Computed values

The (010) facet of potassium hafnium beryllium phosphide (K₃HfBeP₃) (space group Pmn2₁) was studied in r²SCAN+rVV10, where its surface energy equals 0.21 J/m².
Within r²SCAN+rVV10, AuPbGe (space group P63mc) is found to have a net magnetic moment of 0.00 μB per atom.
The (10-2) surface of LaP2 (space group P21/c) was studied in r²SCAN+rVV10, where its ionization potential equals 4.35 eV.
Within GGA-PBE, the (110) facet of intermetallic HfOs (space group Pm-3m) is found to have a surface energy of 2.56 J/m².